Simulation summary

Task: estimate the SCAN result for K2HfPoO6 (Fm-3m).
Answer: electron effective mass m* 0.33 m_0

Q: What does r²SCAN give for In3ScO6 (R-3)?
A: The electron effective mass m* is 0.27 m_0.

Task: estimate the HSE result for ScAgSe2 (P-3m1).
Answer: electron effective mass m* 0.60 m_0

Task: estimate the GGA-PBEsol result for Cs2TaOI5 (I4mm).
Answer: electron effective mass m* 0.73 m_0

Task: estimate the MS2 result for carbon diselenide (Pa-3).
Answer: electron effective mass m* 1.83 m_0

Task: estimate the r²SCAN result for MgB4 (Pnma) (+3.6% biaxial strain in the (001) plane, other dimensions held) (remark: doubtful: the gap is so narrow that the bands may be inverted).
Answer: electron effective mass m* 0.43 m_0

Q: What does GGA-PBEsol give for Ca4Ti3O10 (I4/mmm)?
A: The electron effective mass m* is 0.56 m_0.

Task: estimate the GGA-PBEsol result for GaScO3 (R3m).
Answer: electron effective mass m* 0.28 m_0